Simulation summary

compound, symmetry, method, result
Cs2SrMgBi2, "P-4m2, No. 115", PBE0, calculated band gap 1.7 eV
Ba6Se3TeS2, C2/m, r2SCAN, formation energy -2.3 eV/atom